| Crystal | System | Theory | Remark | Energy of the up-polarized state relative to the down-polarized state [J m-2] |
|---|---|---|---|---|
| polar o-phase (Pca21) Hf0.5Zr0.5O2(001) with RuAl(110) top and bottom contacts shorted together | 8 cation planes thick, ordered alloy, CsCl-type RuAl strained to fit the film, abrupt single-domain model, polarization counted from cubic fluorite, with 1 O removed for each outermost cation at its top interface | PBEsol with a finer k-mesh on r2SCAN+rVV10 geometries | not checked against measurements | 0.40 |
| a shorted capacitor of polar (Pca21) Hf0.5Zr0.5O2 (001) between O-ended IrO2(100) electrodes | 8 cation planes thick, ordered alloy, rutile IrO2 strained to fit the film, abrupt single-domain model, polarization counted from cubic fluorite, with 1 O added for each outermost cation at its top interface | r2SCAN+rVV10 | not checked against measurements | -0.92 |
| zero-bias junction of FE Hf0.5Zr0.5O2(001) (Pca2_1) with O-terminated RuO2(100) on both sides | 8 cation planes thick, ordered alloy, rutile RuO2 strained to fit the film, abrupt single-domain model, polarization counted from cubic fluorite, with 1/2 O added and 1/2 H added for each outermost cation at its top interface | PBEsol on r2SCAN+rVV10 geometries | not checked against measurements; an energy is sensitive to spin | -0.81 |